crystal  case  theory  remark  minimum Nb–N distance [angstrom]  change in bond vectors far from the dopant atoms (mean) [angstrom]
M-phase (P21/c) ZrO2 (001) film with 6 layers of metal ions and vacuum on both sides  2×1, no adsorbates, 1 Nb_Zr + 1 N_O / 54 Å², dopants in cation layer 2 counted from the surface  r²SCAN+rVV10  not checked against measurements  1.88  0.02